crystal	system	functional	remark	local s spin magnetization inside the PAW sphere [electrons]	α minus β p-electron population in the atom's PAW sphere [electrons]	l = 2 spin population in the atom's PAW augmentation sphere [electrons]
a-InGaZnO4 (cooling rate 270 K/ps)	In atom (neighbours O at 2.07, 2.15, 2.15, 2.20, 2.23 and 2.31 Å; nearest metal Ga at 2.99 Å; 4.33 Å from the defect) at interstitial H (charge 0; as H on metal; nearest metals Zn at 1.7 Å, Zn at 1.9 Å, In at 2.7 Å, Ga at 2.9 Å and Ga at 3.1 Å)	r2SCAN	a learned potential made the glass; the structure isn't a minimum in HSE06; this form is never the stable one in HSE06	-0.001	0.000	0.001